Q: What does DFT (PBEsol) give for cubic Sc₂CdS₄ [Fd-3m]?
A: The ΔEf is -1.60 eV atom⁻¹.